DFT results

According to LAK on r²SCAN geometries, an In atom (bonded to 5 O at 2.03 to 2.17 Å) in low-density non-crystalline InGaZnO4 (mass density 5.53 g/cm³) (defect-free quenched configuration #4) (remark: such values missed their lab check, which had only other elements; a learned potential made the glass; the sign means little, as η is near 1) has a quadrupole coupling C_Q of ¹¹⁵In of 207 MHz.